Calculated properties

* ZnMnO3 (space group R-3), (0001) surface: r2SCAN+U E_vac − E_VBM 6.42 eV
* Na₂MgSiS₄ (space group Pc, #7), (010) face: r2SCAN+rVV10 E_vac − E_VBM 5.75 eV
* Sb2S3 (space group R-3m), (0001) surface: r2SCAN+rVV10 E_vac − E_VBM 5.86 eV
* GeSiSe₄ (space group I4̄, #82), (100) face: r2SCAN+rVV10 E_vac − E_VBM 5.89 eV
* BaSnIr₂O₆ (space group Cmcm, #63), (001) face: r2SCAN E_vac − E_VBM 1.53 eV
* MgZnSi₂N₄ (space group P2₁, #4), (101̄) face: r2SCAN E_vac − E_VBM 4.44 eV
* Li₃AgTa₂Nb₂O₁₂ (space group Pn3̄, #201), (100) face: r2SCAN E_vac − E_VBM 6.05 eV
* Tl₃Sc₃Te₂Se₄ (space group C2/m, #12), (001) face: r2SCAN E_vac − E_VBM 3.94 eV
* LaAsSe (space group Pnma, #62), (001) face: r2SCAN+rVV10 E_vac − E_VBM 5.62 eV
* CsDySb₂Te₅ (space group Pnma, #62), (001) face: r2SCAN+rVV10 (remark: 4f levels left out) E_vac − E_VBM 5.04 eV
* TlInS₂-II (space group R3̄m, #166), (0001) face: PBEsol E_vac − E_VBM 4.28 eV
* MgPd₃O₇ (space group R3̄, #148), (0001) face: r2SCAN+rVV10 E_vac − E_VBM 7.86 eV
* KNaCu₆S₄ (space group P3̄m1, #164), (0001) face: r2SCAN+rVV10 E_vac − E_VBM 4.29 eV
* HgGaAlGeAs₄ (space group Pc, #7), (010) face: r2SCAN E_vac − E_VBM 5.25 eV
* BeAl₄Te₇ (space group P2₁, #4), (201̄) face: r2SCAN E_vac − E_VBM 5.52 eV
* AgZn₂GaTe₄ (space group I4̄2m, #121), (102) face: r2SCAN+rVV10 E_vac − E_VBM 5.32 eV
* Tl₂Ni₂O₇ (space group C2, #5), (001) face, no spin: r2SCAN+U E_vac − E_VBM 6.54 eV
* chalcopyrite AgAlTe₂, (110) face: r2SCAN+rVV10 E_vac − E_VBM 5.63 eV
* GeSbTe (space group P-3m1), (0001) surface: r2SCAN+rVV10 E_vac − E_VBM 4.54 eV
* Bi₂CdS₄ (space group R3̄m, #166), (0001) face: r2SCAN+D4 E_vac − E_VBM 6.45 eV
* melilite-type Y₂Be₂SiO₇, (100) face: r2SCAN E_vac − E_VBM 5.99 eV
* HfTi₃O₈ (space group P4̄m2, #115), (100) face: r2SCAN+rVV10 E_vac − E_VBM 7.38 eV
* O1-NiO₂, (0001) face, no spin: r2SCAN+U+rVV10 E_vac − E_VBM 8.77 eV
* MgSiAs₂ (space group C222, #21), (011) face: r2SCAN E_vac − E_VBM 5.34 eV
* K6Ta3Nb3O12(BO3)4 (space group P-62m), (10-10) surface: r2SCAN E_vac − E_VBM 5.73 eV
* NaLiGeP₂ (space group P2/m, #10), (101) face: r2SCAN E_vac − E_VBM 3.04 eV
* Pt₂GeP₂S (space group P2₁, #4), (001) face: r2SCAN E_vac − E_VBM 5.39 eV
* LaBN₂ (space group P2₁, #4), (100) face: r2SCAN E_vac − E_VBM 5.06 eV
* PrN (space group R3m, #160), (112̄0) face: r2SCAN+rVV10 (remark: 4f levels left out) E_vac − E_VBM 3.13 eV
* MgHfN2 (space group R-3m), (10-14) surface: r2SCAN+rVV10 E_vac − E_VBM 4.26 eV
* Y₂IrAlH₁₂ (space group I4̄2d, #122), (110) face: r2SCAN E_vac − E_VBM 5.98 eV
* CsTl3Sn4S6 (space group P21), (100) surface: r2SCAN E_vac − E_VBM 4.50 eV